Calculated properties

According to rev-vdW-DF2//r²SCAN+rVV10, SiH(NMe2)3 adsorbed on fluorinated α-Al2O3(0001), with 15.3 bridging F per nm² (coverage 0.73 per nm², intact) (remark: not checked against measurements) has an energy of adsorption, negative when adsorption is favorable of -0.42 eV.